Calculated properties

a shorted capacitor of wurtzite AlN (0001) between Pt(111) electrodes (8 cation planes thick, fcc Pt strained to fit the film, abrupt single-domain model, with 1 N added for each outermost cation at its top interface, polarized away from the top interface) was studied in r²SCAN+rVV10 (remark: not checked against measurements; an electrode reconstructed; an electrode reconstructed in the reference capacitor; includes any change in the interface's reconstruction), where its uncorrected N incorporation energy at the stoichiometric interface, referenced to N2 at 0 K equals 1.49 eV per N added.